DFT results

r2SCAN + Boltzmann transport with a constant mean free path run on Hf2Ga (I4/mcm), r2SCAN structure (remark: this method missed its lab check) finished: 295 K Hall concentration (unsigned, from the mean Hall coefficient) = 2.91 ×10²² cm⁻³, μH/λ at 295 K (mean free path λ in nm) = 1.81 cm²/(V s)
PBEsol ΔSCF on r2SCAN+rVV10 geometries run on clean Ru(0001), C atom (bonded to 3 H and C; one of 4 alike) of intact adsorbed Hf(NEtMe)4, at a coverage of 0.63/nm² (remark: not checked against measurements) finished: core-level C 1s binding-energy shift (relative to C bonded to 3 H and C in gaseous Hf(NEtMe)4, after adding the adsorbate-free surface's work function) = -0.34 eV